[DFT-HSE06] orthorhombic Sr₃SSe₂ in Immm, #71, (010) surface, 6.1 Å thin film: mean NN distance = 3.022 Å, slab thickness between the outermost nuclei = 3.283 Å, shortest nearest-neighbor distance = 2.954 Å
[TM] orthorhombic Sc₃P in Pnma, #62: density of states N(E) averaged over approximately E_F ± 0.4 eV = 1.023 states/eV per atom